Calculated properties

amorphous InGaZnO4, O atom (bonded to 2 In and 1 Zn at 1.94 to 2.13 Å), defect-free, quenched sample 2 / r2SCAN with semicore states (remark: such values missed their lab check; a learned potential made the glass) / quadrupole coupling C_Q of ¹⁷O: 5.37 MHz
thermal ALD of Ru on Ru(0001) from Ru(C6H6)(chd), then O2, then NH3, doses: 10 Pa for 2 s then 100 Pa for 10 s then 100 Pa for 10 s, with 5 s purges, chd: 1,3-cyclohexadiene / a mean-field microkinetic model on RPBE//rev-vdW-DF2 (worse than guessing on published processes) (remark: this model missed its lab check; depends on steps whose barriers are unknown; the model has no sink for the precursor's carbon, so any that stays limits growth; etching; that may be false, as this functional puts deposition too far uphill; etching may be this functional's error) / net Ru growth per cycle (400 °C): -1.2 atoms/nm²
CsCl-type OsAl, J ∥ [100] on (001), single crystal, Fuchs-Sondheimer-type diffuse surfaces with p = 0 / r2SCAN + a Boltzmann size-effect model (remark: not checked against measurements; its bulk resistivity comes from a calculation that missed its lab check) / thin-film resistivity at 295 K (5 nm thick): 9.88 μΩ cm / thin-film resistivity at 295 K (10 nm thick): 8.19 μΩ cm / thin-film resistivity at 295 K (20 nm thick): 7.30 μΩ cm
H-terminated Si(100)-(2×1) (one H per dimer atom), C atom (in COS; bonded to O and S, and to Si of the surface) of reacted COS (inserted into a surface Si-Si bond), adsorption density 0.85 nm⁻² / r2SCAN on r2SCAN+rVV10 geometries (remark: other products may be lower) / Bader charge of C (ground state): 0.40 e
fluorine-covered α-cristobalite SiO₂(101) at 4.9 F atoms/nm², etch step (*O)2SiF2 + H2O(g) → (*O)SiF2(OH) + *OH (H2O breaking the Si-O back bond; once the site has reacted with 1 HF), 1.63 nm² surface cell / HSE06-D3(BJ)//r2SCAN+rVV10 (remark: r2SCAN+rVV10 missed its lab check on barriers; a lower path may exist) / activation barrier (from the adsorbed state): 1.18 eV / transition-state energy (relative to the separated reactants): 0.95 eV / reverse barrier: 0.92 eV / overall barrier (largest rise from any state to a later one): 1.18 eV
tetragonal P42/nmc HfO₂ with Al substituting 12.5% of the cation sites and charge-compensating vacancies on 3.12% of the O sites, lattice-matched to the polar phase's (001) plane under 0% biaxial strain, own minimum-energy orientation, cation disorder from a single Hf₂₈Al₄O₆₂ SQS / r2SCAN+rVV10 (remark: not checked against measurements; the tetragonal cell is distorted, and is tetragonal only on average) / mean optical permittivity: 4.47
CO adlayer on the Mo(110) surface, surface cell area 1.12 nm² / r2SCAN+rVV10//rev-vdW-DF2 / mean adsorption energy per adsorbate (negative if bound) (0.9 per nm²): -2.19 eV / mean adsorption energy per adsorbate (negative if bound) (3.6 per nm²): -2.29 eV / mean adsorption energy per adsorbate (negative if bound) (5.3 per nm²): -2.16 eV / mean adsorption energy per adsorbate (negative if bound) (7.1 per nm²): -2.06 eV / mean adsorption energy per adsorbate (negative if bound) (8.9 per nm²): -1.99 eV / mean adsorption energy per adsorbate (negative if bound) (10.7 per nm²): -1.95 eV
In-Ga-Zn oxide (amorphous, 10:1:1 metal atomic ratio), O atom (bonded to 2 In and 1 Ga; 3.81 Å from the defect) at an O vacancy holding one H (charge +1; as H on metal; the missing O was bonded to 3 In; nearest metals In at 1.9 Å, In at 2.2 Å, In at 2.8 Å, In at 3.3 Å and In at 3.6 Å) / r²SCAN (remark: not checked against measurements; a learned potential made the glass; without the cell's charged background, about 0.2 eV higher per unit of positive charge; with the core hole its sign may differ) / initial-state O 1s binding-energy shift (relative to its element's mean in the defect-free film): -0.38 eV / initial-state O 1s binding-energy shift (relative to the same atom without the defect): 0.11 eV
In-Ga-Zn oxide (amorphous, 1:3:2 metal atomic ratio), O atom (bonded to 2 Ga and 1 Zn at 1.92 to 2.00 Å), no defects, quench #2 / r²SCAN (remark: such values missed their lab check; a learned potential made the glass) / quadrupole coupling C_Q of ¹⁷O: 3.82 MHz / field-gradient asymmetry η: 0.72
Al₂Ti (space group Cmmm), Al-rich by 0.2 at.%, lattice parameter a smaller than b / PBEsol + transition-state theory with r2SCAN vibrations (remark: the same calculation in r2SCAN missed its lab check on diffusion in compounds; a lower path may exist) / Arrhenius activation energy at 300 °C of the net-transport (not tracer) diffusivity of whole formula units (along a): 3.03 eV / log10 of the net-transport (not tracer) diffusivity of whole formula units in cm²/s at 100 °C (along a): -43.3 / log10 of the net-transport (not tracer) diffusivity of whole formula units in cm²/s at 300 °C (along a): -28.7 / log10 of the net-transport (not tracer) diffusivity of whole formula units in cm²/s at 400 °C (along a): -24.7
baddeleyite-type hafnium oxide, defect pair of the O vacancy and a Sn substitutional on Hf (V_O–Sn_Hf), oxygen site having 3 hafnium neighbours, mean distance 2.08 Å, excess of spin-up over spin-down worth 0 μB at charge 0 and 1 μB at charge -1 / HISS (remark: such values missed their lab check) / relaxation energy (charge 0, from the geometry of charge -1): 1.06 eV / Huang Rhys factor (charge 0, from the geometry of charge -1): 32 / effective phonon energy (charge 0, along the 0/-1 configuration coordinate): 27 meV / relaxation energy (charge -1, from the geometry of charge 0): 1.17 eV / Huang Rhys factor (charge -1, from the geometry of charge 0): 40 / effective phonon energy (charge -1, along the 0/-1 configuration coordinate): 24 meV
hydroxylated monoclinic ZrO₂(001) surface with a bridging OH density of 7.5 nm⁻², reaction O-H* + AlEt3 → O-AlEt2* + C2H6 (first ligand exchange), 1.07 nm² surface cell / rev-vdW-DF2//r2SCAN+rVV10 (remark: r2SCAN+rVV10 missed its lab check on barriers) / activation barrier (from the adsorbed state): 0.22 eV / transition-state energy (relative to the separated reactants): -1.32 eV / reverse barrier (from the adsorbed products): 1.22 eV / overall barrier (largest rise from any state to a later one, desorption included): 0.28 eV